Calculated properties

SnPt2S2Te3Se, ultrathin sheet by r2SCAN meta-GGA -> E_mix (reference: SnPt2S2Se4 and SnPt2S2Te4 sheets of the same type) 3.862 meV atom⁻¹
SnPt2S2Te2Se2, ultrathin sheet by DFT (PBEsol) -> E_mix (reference: SnPt2S2Se4 and SnPt2S2Te4 sheets of the same type) 3.788 meV atom⁻¹